First-principles data

LiO6ScSi2 pyroxene (C2/c, No. 15); an optimally tuned hybrid; computed band gap 8.97 eV
RhO2 (P42/mnm); PBEsol; computed band gap 0.00 eV